Crystal, Case, Theory, Remark, Mean Cl-Al ICOHP (added Cl bonded to 1 Al) [eV], Mean Cl-Al bond order ICOBI (added Cl bonded to 1 Al)
"a rearranged form of amorphous Al2O3 with OH, after replacing 5.4 OH per nm² by Cl", 1.11 nm² cell, r²SCAN+rVV10, "a rebuilt layer, which a real surface needn't reach; from a provisional projection; one patch of a glass that a learned potential made", -7.32, 0.86